With GGA-PBEsol, we obtain for tin incorporated on the bismuth sublattice in Bi<sub>3</sub>Zr<sub>4</sub> [No. 220] (sublattice concentration 1/12) an energy of substitution of -0.4 eV.

Calculations on tin incorporated on the antimony sublattice in B1 NpSb (sublattice concentration 1/16) with r²SCAN (remark: doubtful: it includes the strain energy of another functional's geometry) yield an energy of substitution of 1.4 eV.

With r²SCAN, we obtain for silver incorporated on the cobalt sublattice in C15 Co<sub>2</sub>Ti [No. 227] (sublattice concentration 1/16) an energy of substitution of 1.9 eV.

Calculations on cadmium incorporated on the indium sublattice (site 1 of 4) in In<sub>4</sub>NPAs<sub>2</sub> [No. 6] (sublattice concentration 1/16) with LDA (remark: doubtful: it includes the strain energy of another functional's geometry) yield an energy of substitution of 0.9 eV.

Calculations on silver incorporated on the magnesium sublattice (site 3 of 3) in ordered Mg<sub>0.625</sub>Zn<sub>0.375</sub>O [No. 10] (sublattice concentration 1/10) with r²SCAN+rVV10 yield an energy of substitution of 6.8 eV.

With HSE06, we obtain for aluminum incorporated on the zinc sublattice in ZnIr<sub>3</sub>V<sub>2</sub> [No. 123] (sublattice concentration 1/4) an energy of substitution of -1.3 eV.

Calculations on S substituting for O in AgNCO [P21/m] (1 in 8) with rVV10 (remark: doubtful: it relaxed to a cell whose proportions differ from the given one's by over 8%) yield an energy of substitution of 0.9 eV.

With r²SCAN+D3(BJ)-ATM, we obtain for tungsten incorporated on the indium sublattice in thortveitite-type In<sub>2</sub>Si<sub>2</sub>O<sub>7</sub> (sublattice concentration 1/6) an energy of substitution of 2.2 eV.

Calculations on Mn substituting for Nb in Nb3Te4 [P63/m] (1 in 18) with HSE06 (remark: doubtful: it includes the strain energy of another functional's geometry) yield an energy of substitution of 0.7 eV.

Calculations on vanadium incorporated on the tantalum sublattice in 1T-TaS<sub>2</sub> (sublattice concentration 1/9) with rVV10 yield an energy of substitution of 0.1 eV.

Calculations on hafnium incorporated on the molybdenum sublattice in beta-MoB<sub>2</sub> [No. 166] (sublattice concentration 1/8) with PET-MAD-S 1.6 (machine-learned potential) yield an energy of substitution of -1.0 eV.

With r²SCAN+SOC, we obtain for gallium incorporated on the indium sublattice in InPd<sub>2</sub>Sb [No. 187] (sublattice concentration 1/8) (remark: doubtful: it includes the strain energy of another functional's geometry) an energy of substitution of 0.2 eV.

Calculations on chlorine incorporated on the sulfur sublattice in SnHgCu<sub>2</sub>S<sub>2</sub>Se<sub>2</sub> [No. 5] (sublattice concentration 1/8) with GGA-PBEsol yield an energy of substitution of 0.2 eV.

Calculations on O substituting for S in Cs3KS2 [P-4m2] (1 in 8) with MACE-MPA-0+D3(BJ) (machine-learned potential) yield an energy of substitution of 0.2 eV.

With HSE06, we obtain for Ge substituting for Si (6-fold site) in Zr2Ni12Si7 [P-3] (1 in 14) an energy of substitution of 0.4 eV.

Calculations on W substituting for Ti in Ti2AlC MAX phase [P63/mmc] (1 in 16) with MS-B86bl (remark: doubtful: it includes the strain energy of another functional's geometry) yield an energy of substitution of 0.8 eV.